## ordered Sn0.5Ge0.5Bi2Te4 (space group C2/m, No. 12), two-dimensional crystal, number of layers: 2
DFT (LDA) results
conduction band minimum below the vacuum level: 4.63 eV

## 15R-ZnS, (11-20) surface plane, film thickness 7.6 Å
DFT-PBEsol results
conduction band minimum below the vacuum level: 3.54 eV
observed: ZnS (zincblende, F-43m): electron affinity = 3.9 eV